Simulation summary

crystal  system  functional  remark  log10 of the net rate per site in s⁻¹, ignoring competing reactions (250 °C)  log10 of the net rate per site in s⁻¹, ignoring competing reactions (400 °C)  log10 of the net rate per site in s⁻¹, ignoring competing reactions (550 °C)
bare W(110)  reaction [C2H5O]* + MoF6 → F* + [C2H5O]MoF5 at a full inhibitor layer of ethanol (bound by EtOH → C2H5O* + ½ H2; 6.7 per nm²), 1.48 nm² cell, gas at 10 Pa  transition-state theory on r2SCAN+rVV10  not checked against measurements; from a constrained structure, not a true saddle; the adsorbed precursor is ionized, so this holds only at about one per cell; the top may be a constrained point on the way into the layer; with estimated vibrations  0.1  2.8  3.7